Computed values

LDA predicts that Ti$_{Cd}$ in CdGeP$_{2}$ chalcopyrite (1 in 8) has a substitution energy E$_{sub}$ of -0.04 eV.
r2SCAN predicts that Cd$_{In}$ (10-fold site) in Zn-In compound Zn$_{2}$In$_{3}$ [P6$_{3}$/mmc] (1 in 18) has a substitution energy E$_{sub}$ of 0.16 eV.
r2SCAN predicts that Ga substituting for Zn (site 3 of 3) in CaZn11 [I41/amd] (1 in 22) has a substitution energy E$_{sub}$ of 0.17 eV.
mBEEF gives Ti$_{W}$ in Zr-W-Mo compound Zr$_{2}$WMo$_{3}$ [R$\bar{3}$m] (1 in 4) (remark: doubtful: it includes the strain energy of another functional's geometry) a substitution energy E$_{sub}$ of 0.01 eV.
PBEsol predicts that Pt$_{In}$ (site 1 of 2) in indium tin antimonide InSnSb [R3m] (1 in 8) has a substitution energy E$_{sub}$ of -0.31 eV.
PBEsol predicts that As substituting for Si (site 6 of 6) in PdSi3P2 [P1] (1 in 18) has a substitution energy E$_{sub}$ of 0.97 eV.
PBEsol predicts that Ti substituting for Hf (next to 2 S and 4 Se) in a sheet of Hf2Zr3S7Se3 (1 in 4) (remark: doubtful: it relaxed to a cell whose proportions differ from the given one's by over 8%) has a substitution energy E$_{sub}$ of 0.77 eV.
PBEsol gives N$_{C}$ in RhYBC [P4/nmm] (1 in 8) a substitution energy E$_{sub}$ of -3.03 eV.
PET-OMat-S (machine-learned potential) gives Sb substituting for Ge (site 1 of 4) in LaYNi2Ge4 [C2] (1 in 16) a substitution energy E$_{sub}$ of 0.42 eV.
vdW-DF3-opt1 gives Ir substituting for In in InGaZnO4 [R3m] (1 in 7) a substitution energy E$_{sub}$ of 2.91 eV.
PET-OMAD-S (machine-learned potential) gives Al substituting for Ga in YAu2Ga2 [I4/mmm] (1 in 10) a substitution energy E$_{sub}$ of -0.30 eV.
HSE06 gives Ge$_{Cu}$ (site 3 of 3) in η2-CuAl [C2/m] (1 in 15) a substitution energy E$_{sub}$ of 1.88 eV.
PBEsol predicts that Hg substituting for Al (site 1 of 4) in Al [P31m] (1 in 54) has a substitution energy E$_{sub}$ of 0.32 eV.
r2SCAN predicts that Au$_{Ir}$ in calcium iridium phosphide CaIrP [P2$_{1}$3] (1 in 8) has a substitution energy E$_{sub}$ of 0.87 eV.
r²SCAN+SOC predicts that Ga$_{Hg}$ (site 1 of 2) in magnesium mercury zinc telluride MgHg$_{2}$Zn$_{2}$Te$_{5}$ [R3m] (1 in 8) (remark: doubtful: it includes the strain energy of another functional's geometry) has a substitution energy E$_{sub}$ of 0.47 eV.
BEEF-vdW gives Si$_{As}$ in monazite-type LaAsO$_{4}$ (1 in 4) (remark: doubtful: it includes the strain energy of another functional's geometry) a substitution energy E$_{sub}$ of -2.48 eV.
HSE06 predicts that Ge$_{Al}$ (next to 6 Al, 4 Ni and 4 Ru) in Ru-Rh-Ni-Al compound RuRhNiAl$_{3}$ [P4mm] (1 in 12) has a substitution energy E$_{sub}$ of 0.88 eV.
r2SCAN predicts that Tl substituting for Sn (next to 1 Ge, 1 Si and 2 Sn) in SnGe2Si4 [P1] (1 in 4) has a substitution energy E$_{sub}$ of 0.40 eV.
PBEsol predicts that Ba$_{Nb}$ in niobium telluride NbTe$_{4}$ [C2/c] (1 in 6) has a substitution energy E$_{sub}$ of -0.17 eV.
PET-OMAD-S (machine-learned potential) predicts that Zr$_{W}$ in β-WB (1 in 14) has a substitution energy E$_{sub}$ of -1.12 eV.
r2SCAN predicts that Nb$_{Pt}$ (site 1 of 2) in tin platinum selenide SnPt$_{3}$Se$_{8}$ [P$\bar{3}$m1] (1 in 9) (remark: doubtful: it includes the strain energy of another functional's geometry) has a substitution energy E$_{sub}$ of -0.57 eV.
PET-MAD-S 1.6 (machine-learned potential) predicts that Ga$_{In}$ (site 2 of 2) in Al$_{3}$In$_{2}$BAs$_{6}$ [Cm] (1 in 6) has a substitution energy E$_{sub}$ of -0.34 eV.
vdW-DF2 predicts that Au substituting for Cu in PtCuZn3 [C2/c] (1 in 6) (remark: doubtful: it includes the strain energy of another functional's geometry) has a substitution energy E$_{sub}$ of 0.05 eV.
HSE06 predicts that Cs substituting for Rb in Rb2HgSnTe4 [I-42m] (1 in 8) has a substitution energy E$_{sub}$ of -0.04 eV.